Task: estimate the DFT (r2SCAN) result for Li$_3$NdBi$_2$ (No. 164).
Answer: formation energy from the elements -0.84 eV atom⁻¹